Relaxed structures from a DFT study of a neutral In atom on Si's site in clean Si(001)-2×1, strained by +1.5% in its plane

They can include metastable forms and reference structures, such as a clean host or a free molecule. Learned potentials proposed many of the starting structures, and made any amorphous part.

A slab (H32InSi223, net moment 1 μB), relaxed in r2SCAN+rVV10 with the first 64 atoms held:
256
Lattice="15.6054 0 0 0 15.6054 0 0 0 30" pbc="T T F"
H 1.144 1.951 6
H 2.758 1.951 6
H 5.045 1.951 6
H 6.659 1.951 6
H 8.946 1.951 6
H 10.56 1.951 6
H 12.848 1.951 6
H 14.462 1.951 6
H 1.144 5.852 6
H 2.758 5.852 6
H 5.045 5.852 6
H 6.659 5.852 6
H 8.946 5.852 6
H 10.56 5.852 6
H 12.848 5.852 6
H 14.462 5.852 6
H 1.144 9.753 6
H 2.758 9.753 6
H 5.045 9.753 6
H 6.659 9.753 6
H 8.946 9.753 6
H 10.56 9.753 6
H 12.848 9.753 6
H 14.462 9.753 6
H 1.144 13.655 6
H 2.758 13.655 6
H 5.045 13.655 6
H 6.659 13.655 6
H 8.946 13.655 6
H 10.56 13.655 6
H 12.848 13.655 6
H 14.462 13.655 6
Si 0 1.951 6.955
Si 3.901 1.951 6.955
Si 7.803 1.951 6.955
Si 11.704 1.951 6.955
Si 0 5.852 6.955
Si 3.901 5.852 6.955
Si 7.803 5.852 6.955
Si 11.704 5.852 6.955
Si 0 9.753 6.955
Si 3.901 9.753 6.955
Si 7.803 9.753 6.955
Si 11.704 9.753 6.955
Si 0 13.655 6.955
Si 3.901 13.655 6.955
Si 7.803 13.655 6.955
Si 11.704 13.655 6.955
Si 0 0 8.3
Si 3.901 0 8.3
Si 7.803 0 8.3
Si 11.704 0 8.3
Si 0 3.901 8.3
Si 3.901 3.901 8.3
Si 7.803 3.901 8.3
Si 11.704 3.901 8.3
Si 0 7.803 8.3
Si 3.901 7.803 8.3
Si 7.803 7.803 8.3
Si 11.704 7.803 8.3
Si 0 11.704 8.3
Si 3.901 11.704 8.3
Si 7.803 11.704 8.3
Si 11.704 11.704 8.3
Si 1.952 0.001 9.638
Si 5.853 0 9.646
Si 9.753 0 9.638
Si 13.654 0 9.646
Si 1.951 3.902 9.639
Si 5.852 3.901 9.645
Si 9.753 3.902 9.638
Si 13.654 3.901 9.646
Si 1.951 7.802 9.639
Si 5.853 7.802 9.646
Si 9.754 7.802 9.639
Si 13.654 7.802 9.646
Si 1.95 11.706 9.641
Si 5.853 11.704 9.646
Si 9.753 11.704 9.639
Si 13.654 11.704 9.646
Si 1.952 1.951 10.978
Si 5.854 1.951 10.991
Si 9.753 1.951 10.977
Si 13.653 1.95 10.991
Si 1.951 5.851 10.981
Si 5.853 5.851 10.993
Si 9.753 5.851 10.978
Si 13.653 5.851 10.993
Si 1.951 9.753 10.98
Si 5.854 9.752 10.992
Si 9.753 9.753 10.978
Si 13.654 9.752 10.993
Si 1.951 13.659 10.983
Si 5.854 13.655 10.993
Si 9.752 13.656 10.978
Si 13.652 13.655 10.992
Si 0.008 1.95 12.324
Si 3.896 1.951 12.326
Si 7.812 1.951 12.328
Si 11.693 1.953 12.328
Si 0.006 5.85 12.33
Si 3.895 5.849 12.33
Si 7.812 5.851 12.33
Si 11.694 5.851 12.33
Si 0.008 9.751 12.328
Si 3.896 9.752 12.328
Si 7.811 9.751 12.33
Si 11.694 9.753 12.329
Si 0.004 13.66 12.329
Si 3.898 13.655 12.332
Si 7.812 13.656 12.331
Si 11.692 13.657 12.33
Si -0.001 0.006 13.674
Si 3.893 0.004 13.672
Si 7.812 0.003 13.675
Si 11.681 0.004 13.673
Si 0.014 3.896 13.67
Si 3.897 3.898 13.674
Si 7.82 3.899 13.674
Si 11.692 3.901 13.675
Si 0.006 7.8 13.674
Si 3.89 7.801 13.672
Si 7.812 7.801 13.675
Si 11.685 7.802 13.672
Si 0.019 11.706 13.666
Si 3.899 11.702 13.673
Si 7.82 11.703 13.672
Si 11.693 11.706 13.672
Si 5.854 0.008 14.998
Si 13.636 0.02 14.996
Si 1.955 3.889 15.037
Si 5.861 3.899 14.994
Si 9.755 3.902 15.05
Si 13.657 3.9 14.988
Si 1.948 7.794 15.037
Si 5.85 7.799 14.994
Si 9.748 7.801 15.047
Si 13.644 7.804 14.99
Si 1.958 11.698 15.036
Si 5.863 11.701 14.993
Si 9.756 11.704 15.045
Si 13.662 11.715 14.978
Si 1.946 15.597 15.027
Si 9.746 0.009 15.051
Si 5.862 1.958 16.341
Si 13.624 1.968 16.346
Si 5.855 5.847 16.327
Si 13.651 5.847 16.318
Si 5.861 9.748 16.328
Si 13.656 9.766 16.307
Si 5.857 13.656 16.319
Si 13.66 13.668 16.309
Si 1.944 1.932 16.384
Si 9.745 1.959 16.417
Si 1.952 5.839 16.388
Si 9.75 5.851 16.406
Si 1.955 9.744 16.388
Si 9.754 9.752 16.402
Si 1.96 13.651 16.385
Si 9.753 13.659 16.396
Si 3.931 1.919 17.692
Si 15.558 1.934 17.688
Si 7.77 1.971 17.745
Si 3.938 5.823 17.698
Si 15.567 5.842 17.689
Si 7.762 5.851 17.718
Si 11.743 5.852 17.706
Si 3.943 9.733 17.697
Si 7.77 9.743 17.721
Si 15.566 9.748 17.685
Si 11.753 9.776 17.694
Si 3.947 13.639 17.698
Si 7.764 13.661 17.704
Si 11.751 13.678 17.686
Si 15.576 13.657 17.683
Si 11.71 1.995 17.757
Si 11.782 0.011 19.05
Si 3.91 3.858 19.03
Si 15.51 3.882 19.017
Si 3.989 7.774 19.032
Si 11.82 7.815 19.013
Si 15.579 7.796 19.027
Si 3.942 11.684 19.037
Si 7.726 11.709 19.043
Si 11.749 11.738 19.031
Si 15.541 11.705 19.014
Si 3.992 15.581 19.049
Si 15.578 15.595 19.041
Si 7.772 0.001 19.063
Si 7.715 3.931 19.105
Si 11.668 3.961 19.133
Si 7.784 7.79 19.076
Si 1.893 3.871 20.246
Si 1.983 7.789 20.245
Si 9.844 7.874 20.237
Si 1.926 11.689 20.25
Si 9.735 11.8 20.249
Si 9.786 0.062 20.278
Si 1.989 15.59 20.261
Si 9.654 4.085 20.438
Si 5.774 3.852 20.506
Si 13.628 3.883 20.492
Si 5.87 7.752 20.512
Si 13.698 7.787 20.495
Si 5.825 11.671 20.502
Si 13.651 11.715 20.47
Si 5.887 15.573 20.529
Si 13.69 15.591 20.501
Si 1.883 5.83 21.537
Si 9.782 9.837 21.501
Si 1.946 1.932 21.581
Si 9.753 2.025 21.589
Si 1.967 9.737 21.565
Si 1.957 13.635 21.567
Si 9.758 13.726 21.62
Si 9.794 6.141 21.801
Si 13.712 9.764 21.841
Si 5.864 1.91 21.928
Si 13.66 1.934 21.881
Si 5.698 5.785 21.874
Si 13.708 5.818 21.88
Si 5.862 9.706 21.876
Si 5.857 13.605 21.91
Si 13.669 13.637 21.891
Si 7.981 9.675 22.988
Si 11.651 9.725 23.017
Si 3.779 1.816 23.13
Si 7.972 1.835 23.12
Si 11.6 1.825 23.092
Si 0.11 2.029 23.117
Si 0.12 5.721 23.114
Si 3.67 5.92 23.059
Si 3.796 9.617 23.108
Si 0.141 9.847 23.098
Si 0.131 13.53 23.105
Si 3.78 13.719 23.112
Si 11.613 13.747 23.132
Si 11.72 5.831 23.164
Si 7.898 13.372 23.175
In 7.51 5.351 23.674
Si 8.737 7.551 23.735
Si 2.862 3.858 23.839
Si 0.99 7.784 23.828
Si 2.905 11.665 23.837
Si 10.702 11.701 23.823
Si 8.85 15.378 23.79
Si 0.995 15.584 23.842
Si 10.71 3.817 23.9
Si 11.006 7.798 24.212
Si 0.643 3.872 24.537
Si 3.211 7.764 24.503
Si 8.483 11.485 24.498
Si 0.679 11.683 24.525
Si 3.219 15.568 24.526
Si 11.067 15.585 24.553
Si 8.626 3.383 24.837

A slab (H32InSi223, net moment 1 μB), relaxed in r2SCAN+rVV10 with the first 64 atoms held:
256
Lattice="15.6054 0 0 0 15.6054 0 0 0 30" pbc="T T F"
H 1.144 1.951 6
H 2.758 1.951 6
H 5.045 1.951 6
H 6.659 1.951 6
H 8.946 1.951 6
H 10.56 1.951 6
H 12.848 1.951 6
H 14.462 1.951 6
H 1.144 5.852 6
H 2.758 5.852 6
H 5.045 5.852 6
H 6.659 5.852 6
H 8.946 5.852 6
H 10.56 5.852 6
H 12.848 5.852 6
H 14.462 5.852 6
H 1.144 9.753 6
H 2.758 9.753 6
H 5.045 9.753 6
H 6.659 9.753 6
H 8.946 9.753 6
H 10.56 9.753 6
H 12.848 9.753 6
H 14.462 9.753 6
H 1.144 13.655 6
H 2.758 13.655 6
H 5.045 13.655 6
H 6.659 13.655 6
H 8.946 13.655 6
H 10.56 13.655 6
H 12.848 13.655 6
H 14.462 13.655 6
Si 0 1.951 6.955
Si 3.901 1.951 6.955
Si 7.803 1.951 6.955
Si 11.704 1.951 6.955
Si 0 5.852 6.955
Si 3.901 5.852 6.955
Si 7.803 5.852 6.955
Si 11.704 5.852 6.955
Si 0 9.753 6.955
Si 3.901 9.753 6.955
Si 7.803 9.753 6.955
Si 11.704 9.753 6.955
Si 0 13.655 6.955
Si 3.901 13.655 6.955
Si 7.803 13.655 6.955
Si 11.704 13.655 6.955
Si 0 0 8.3
Si 3.901 0 8.3
Si 7.803 0 8.3
Si 11.704 0 8.3
Si 0 3.901 8.3
Si 3.901 3.901 8.3
Si 7.803 3.901 8.3
Si 11.704 3.901 8.3
Si 0 7.803 8.3
Si 3.901 7.803 8.3
Si 7.803 7.803 8.3
Si 11.704 7.803 8.3
Si 0 11.704 8.3
Si 3.901 11.704 8.3
Si 7.803 11.704 8.3
Si 11.704 11.704 8.3
Si 1.951 -0.001 9.641
Si 5.853 0 9.646
Si 9.753 0 9.639
Si 13.654 0.001 9.646
Si 1.951 3.902 9.639
Si 5.852 3.902 9.646
Si 9.753 3.902 9.638
Si 13.654 3.902 9.646
Si 1.951 7.802 9.639
Si 5.853 7.802 9.645
Si 9.753 7.802 9.638
Si 13.654 7.802 9.646
Si 1.951 11.704 9.639
Si 5.852 11.704 9.646
Si 9.753 11.704 9.638
Si 13.654 11.704 9.646
Si 1.952 1.952 10.98
Si 5.854 1.952 10.992
Si 9.753 1.951 10.979
Si 13.654 1.951 10.993
Si 1.952 5.852 10.98
Si 5.853 5.852 10.992
Si 9.753 5.852 10.978
Si 13.653 5.853 10.993
Si 1.952 9.753 10.979
Si 5.854 9.753 10.991
Si 9.753 9.752 10.978
Si 13.653 9.753 10.992
Si 1.951 13.653 10.982
Si 5.853 13.655 10.992
Si 9.752 13.654 10.978
Si 13.651 13.655 10.992
Si 0.008 1.952 12.329
Si 3.896 1.954 12.329
Si 7.812 1.952 12.33
Si 11.694 1.953 12.33
Si 0.007 5.854 12.328
Si 3.896 5.853 12.329
Si 7.812 5.853 12.33
Si 11.694 5.852 12.33
Si 0.008 9.751 12.327
Si 3.896 9.752 12.328
Si 7.811 9.751 12.329
Si 11.694 9.752 12.329
Si 0.004 13.652 12.327
Si 3.897 13.655 12.331
Si 7.812 13.654 12.33
Si 11.692 13.654 12.329
Si 3.893 0.003 13.672
Si 7.813 0.001 13.673
Si 11.685 0 13.671
Si 0.014 3.904 13.672
Si 3.897 3.904 13.675
Si 7.82 3.903 13.674
Si 11.693 3.903 13.675
Si 0.007 7.803 13.673
Si 3.89 7.803 13.674
Si 7.812 7.802 13.676
Si 11.684 7.803 13.674
Si 0.008 11.7 13.67
Si 3.898 11.701 13.672
Si 7.819 11.701 13.672
Si 11.689 11.702 13.673
Si 0.01 15.603 13.668
Si 1.951 0 15.034
Si 5.854 0.003 14.995
Si 9.748 0.002 15.046
Si 1.956 3.907 15.039
Si 5.861 3.904 14.995
Si 9.756 3.904 15.049
Si 13.657 3.905 14.991
Si 1.948 7.806 15.038
Si 5.85 7.801 14.996
Si 9.747 7.801 15.049
Si 13.646 7.802 14.989
Si 1.953 11.707 15.029
Si 5.862 11.698 14.994
Si 9.754 11.698 15.048
Si 13.65 11.694 14.992
Si 13.65 15.603 14.98
Si 13.655 1.948 16.312
Si 5.863 1.956 16.33
Si 5.858 5.852 16.332
Si 13.648 5.857 16.325
Si 5.856 9.748 16.333
Si 13.633 9.743 16.333
Si 5.858 13.652 16.32
Si 13.659 13.652 16.31
Si 1.951 1.952 16.385
Si 9.754 1.954 16.404
Si 1.952 5.858 16.395
Si 9.751 5.853 16.409
Si 9.744 9.748 16.41
Si 1.943 9.762 16.384
Si 1.962 13.654 16.385
Si 9.753 13.653 16.396
Si 3.939 1.951 17.689
Si 7.771 1.963 17.725
Si 11.751 1.952 17.699
Si 15.565 1.952 17.688
Si 3.942 5.861 17.705
Si 7.765 5.854 17.725
Si 11.74 5.854 17.716
Si 15.564 5.86 17.697
Si 7.763 9.739 17.73
Si 11.722 9.73 17.732
Si 3.929 9.771 17.69
Si 15.558 9.759 17.689
Si 11.75 13.649 17.689
Si 3.95 13.65 17.701
Si 7.765 13.652 17.706
Si 15.578 13.658 17.681
Si 3.99 0.001 19.031
Si 3.928 3.897 19.033
Si 11.745 3.9 19.049
Si 15.518 3.902 19.027
Si 3.96 7.83 19.028
Si 15.554 7.815 19.035
Si 11.744 11.704 19.04
Si 15.539 11.712 19.022
Si 11.801 15.599 19.026
Si 15.59 15.604 19.026
Si 7.738 3.914 19.083
Si 7.758 7.789 19.095
Si 11.734 7.777 19.102
Si 3.948 11.706 19.057
Si 7.725 11.702 19.054
Si 7.778 15.603 19.05
Si 1.908 3.895 20.246
Si 1.96 7.813 20.25
Si 1.995 -0.001 20.254
Si 9.754 3.898 20.303
Si 1.924 11.706 20.26
Si 9.732 11.684 20.259
Si 9.806 15.572 20.251
Si 9.738 7.73 20.384
Si 5.881 0.002 20.499
Si 5.803 3.912 20.503
Si 13.635 3.911 20.506
Si 5.834 7.836 20.506
Si 13.674 7.813 20.51
Si 5.838 11.704 20.533
Si 13.648 11.719 20.479
Si 13.706 15.601 20.48
Si 1.866 5.852 21.542
Si 1.961 1.95 21.568
Si 9.839 1.916 21.553
Si 1.959 9.756 21.576
Si 9.766 9.752 21.599
Si 9.776 13.633 21.576
Si 1.963 13.657 21.571
Si 9.79 5.746 21.76
Si 5.644 5.88 21.838
Si 13.694 1.939 21.863
Si 5.839 1.956 21.882
Si 13.667 5.869 21.904
Si 5.884 9.763 21.95
Si 13.684 9.786 21.871
Si 5.864 13.671 21.909
Si 13.681 13.659 21.876
Si 7.944 1.954 23.042
Si 3.779 1.856 23.123
Si 11.653 1.856 23.079
Si 0.132 2.051 23.101
Si 0.097 5.754 23.111
Si 3.648 5.976 23.068
Si 3.784 9.657 23.125
Si 11.639 9.719 23.096
Si 0.128 9.87 23.108
Si 0.133 13.558 23.107
Si 7.946 13.592 23.117
Si 3.787 13.763 23.119
Si 11.624 13.763 23.098
Si 11.661 5.945 23.18
Si 7.981 9.971 23.175
In 7.544 6.006 23.517
Si 1.004 0.004 23.841
Si 2.863 3.904 23.83
Si 0.981 7.811 23.839
Si 2.902 11.711 23.845
Si 10.722 11.746 23.846
Si 8.923 15.592 23.792
Si 8.844 3.916 23.928
Si 8.95 8.032 24.015
Si 11.136 3.87 24.173
Si 3.227 0.005 24.531
Si 11.133 0.011 24.515
Si 0.645 3.899 24.521
Si 3.202 7.806 24.53
Si 11.192 7.884 24.515
Si 0.676 11.714 24.526
Si 8.5 11.806 24.591

A slab (H32InSi223, net moment 1 μB), relaxed in r2SCAN+rVV10 with the first 64 atoms held:
256
Lattice="15.6054 0 0 0 15.6054 0 0 0 30" pbc="T T F"
H 1.144 1.951 6
H 2.758 1.951 6
H 5.045 1.951 6
H 6.659 1.951 6
H 8.946 1.951 6
H 10.56 1.951 6
H 12.848 1.951 6
H 14.462 1.951 6
H 1.144 5.852 6
H 2.758 5.852 6
H 5.045 5.852 6
H 6.659 5.852 6
H 8.946 5.852 6
H 10.56 5.852 6
H 12.848 5.852 6
H 14.462 5.852 6
H 1.144 9.753 6
H 2.758 9.753 6
H 5.045 9.753 6
H 6.659 9.753 6
H 8.946 9.753 6
H 10.56 9.753 6
H 12.848 9.753 6
H 14.462 9.753 6
H 1.144 13.655 6
H 2.758 13.655 6
H 5.045 13.655 6
H 6.659 13.655 6
H 8.946 13.655 6
H 10.56 13.655 6
H 12.848 13.655 6
H 14.462 13.655 6
Si 0 1.951 6.955
Si 3.901 1.951 6.955
Si 7.803 1.951 6.955
Si 11.704 1.951 6.955
Si 0 5.852 6.955
Si 3.901 5.852 6.955
Si 7.803 5.852 6.955
Si 11.704 5.852 6.955
Si 0 9.753 6.955
Si 3.901 9.753 6.955
Si 7.803 9.753 6.955
Si 11.704 9.753 6.955
Si 0 13.655 6.955
Si 3.901 13.655 6.955
Si 7.803 13.655 6.955
Si 11.704 13.655 6.955
Si 0 0 8.3
Si 3.901 0 8.3
Si 7.803 0 8.3
Si 11.704 0 8.3
Si 0 3.901 8.3
Si 3.901 3.901 8.3
Si 7.803 3.901 8.3
Si 11.704 3.901 8.3
Si 0 7.803 8.3
Si 3.901 7.803 8.3
Si 7.803 7.803 8.3
Si 11.704 7.803 8.3
Si 0 11.704 8.3
Si 3.901 11.704 8.3
Si 7.803 11.704 8.3
Si 11.704 11.704 8.3
Si 1.951 0 9.64
Si 5.852 0.001 9.646
Si 9.754 0 9.639
Si 13.655 0.002 9.645
Si 1.95 3.902 9.64
Si 5.852 3.902 9.646
Si 9.753 3.902 9.639
Si 13.654 3.902 9.646
Si 1.951 7.803 9.64
Si 5.852 7.802 9.646
Si 9.754 7.802 9.639
Si 13.655 7.802 9.646
Si 1.95 11.704 9.64
Si 5.852 11.703 9.646
Si 9.753 11.704 9.639
Si 13.654 11.702 9.645
Si 1.951 1.951 10.981
Si 5.852 1.951 10.992
Si 9.753 1.951 10.98
Si 13.654 1.952 10.993
Si 1.951 5.852 10.981
Si 5.852 5.852 10.993
Si 9.753 5.852 10.98
Si 13.654 5.852 10.993
Si 1.951 9.753 10.981
Si 5.852 9.752 10.991
Si 9.753 9.753 10.979
Si 13.654 9.752 10.993
Si 1.95 13.654 10.981
Si 5.852 13.655 10.99
Si 9.754 13.654 10.979
Si 13.654 13.655 10.985
Si 0.008 1.951 12.33
Si 3.895 1.953 12.33
Si 7.81 1.952 12.329
Si 11.696 1.953 12.331
Si 0.007 5.852 12.33
Si 3.895 5.852 12.331
Si 7.811 5.852 12.33
Si 11.696 5.852 12.33
Si 0.007 9.751 12.33
Si 3.896 9.752 12.33
Si 7.81 9.751 12.329
Si 11.695 9.752 12.329
Si 0.001 13.654 12.324
Si 3.896 13.655 12.328
Si 7.81 13.655 12.328
Si 11.7 13.655 12.324
Si 3.888 0.001 13.671
Si 7.809 0 13.672
Si 0.016 3.903 13.675
Si 3.896 3.903 13.676
Si 7.817 3.902 13.675
Si 11.695 3.904 13.677
Si 0.008 7.801 13.677
Si 3.888 7.802 13.675
Si 7.81 7.802 13.676
Si 11.687 7.802 13.675
Si 0.009 11.705 13.668
Si 3.897 11.704 13.672
Si 7.816 11.703 13.67
Si 11.699 11.706 13.669
Si 0.003 15.602 13.669
Si 11.691 15.604 13.668
Si 5.848 0.002 14.994
Si 13.648 0.004 14.993
Si 1.956 3.903 15.044
Si 5.859 3.903 14.997
Si 9.755 3.904 15.046
Si 13.66 3.904 14.994
Si 1.949 7.801 15.044
Si 5.848 7.801 14.997
Si 9.748 7.802 15.045
Si 13.648 7.801 14.994
Si 1.952 11.707 15.029
Si 5.86 11.702 14.996
Si 9.76 11.709 15.032
Si 13.657 11.698 14.994
Si 1.943 15.599 15.031
Si 9.751 15.602 15.034
Si 5.852 1.951 16.329
Si 13.654 1.956 16.33
Si 5.853 5.853 16.334
Si 13.656 5.853 16.329
Si 13.655 9.747 16.335
Si 5.852 9.751 16.332
Si 5.853 13.656 16.328
Si 13.653 13.654 16.32
Si 1.944 1.941 16.382
Si 9.757 1.943 16.387
Si 1.96 5.852 16.405
Si 9.745 5.853 16.407
Si 1.946 9.763 16.382
Si 9.759 9.764 16.385
Si 1.958 13.651 16.388
Si 9.745 13.655 16.393
Si 3.923 1.942 17.69
Si 7.778 1.948 17.697
Si 11.737 1.959 17.707
Si 15.571 1.954 17.703
Si 3.947 5.851 17.721
Si 7.76 5.857 17.725
Si 11.739 5.852 17.706
Si 15.572 5.855 17.705
Si 11.735 9.749 17.71
Si 15.576 9.746 17.706
Si 3.923 9.76 17.693
Si 7.782 9.763 17.696
Si 3.942 13.648 17.708
Si 15.573 13.649 17.686
Si 7.762 13.658 17.716
Si 11.734 13.655 17.693
Si 11.779 0.001 19.036
Si 3.926 3.876 19.039
Si 7.719 3.884 19.047
Si 15.537 3.908 19.049
Si 3.978 7.826 19.04
Si 11.731 11.71 19.042
Si 15.536 11.704 19.034
Si 3.979 15.602 19.044
Si 15.583 15.595 19.027
Si 7.761 0.009 19.061
Si 11.724 3.91 19.063
Si 7.772 7.828 19.052
Si 11.776 7.794 19.058
Si 15.599 7.797 19.06
Si 3.939 11.699 19.057
Si 7.713 11.703 19.057
Si 9.784 0.006 20.273
Si 1.924 3.911 20.29
Si 9.709 3.93 20.299
Si 2.001 7.773 20.306
Si 9.78 7.799 20.299
Si 1.924 11.691 20.271
Si 9.718 11.71 20.267
Si 1.98 15.594 20.264
Si 5.816 3.81 20.463
Si 13.63 3.903 20.5
Si 13.693 7.809 20.494
Si 5.876 7.914 20.46
Si 5.82 11.713 20.541
Si 13.631 11.714 20.481
Si 5.868 15.586 20.527
Si 13.692 15.584 20.471
Si 1.936 1.941 21.566
Si 9.771 1.973 21.594
Si 1.952 9.743 21.59
Si 9.765 9.764 21.588
Si 1.95 13.645 21.58
Si 9.753 13.661 21.585
Si 1.925 5.832 21.669
Si 9.767 5.854 21.676
Si 13.686 1.92 21.846
Si 5.802 1.929 21.891
Si 13.678 5.862 21.886
Si 5.845 9.773 21.925
Si 13.67 9.773 21.862
Si 5.839 13.656 21.915
Si 13.669 13.651 21.883
In 5.78 5.864 22.002
Si 11.656 1.807 23.08
Si 3.725 1.906 23.125
Si 0.104 2.028 23.094
Si 7.889 1.973 23.102
Si 11.666 5.997 23.129
Si 11.628 9.682 23.095
Si 7.946 9.832 23.135
Si 0.105 9.854 23.091
Si 0.12 13.536 23.115
Si 7.915 13.53 23.129
Si 11.603 13.749 23.099
Si 3.77 13.776 23.133
Si 0.072 5.728 23.152
Si 3.757 9.657 23.157
Si 7.979 5.844 23.301
Si 3.623 6.002 23.356
Si 2.882 11.722 23.845
Si 10.72 11.709 23.843
Si 0.985 15.592 23.839
Si 8.834 15.559 23.84
Si 2.765 3.93 23.94
Si 11.002 3.884 23.889
Si 0.907 7.806 23.897
Si 8.947 7.85 23.95
Si 8.736 3.859 24.244
Si 3.202 0.031 24.523
Si 0.656 11.69 24.526
Si 8.497 11.691 24.539
Si 11.064 15.593 24.511
Si 0.526 3.85 24.567
Si 11.188 7.859 24.554
Si 3.084 7.894 24.664
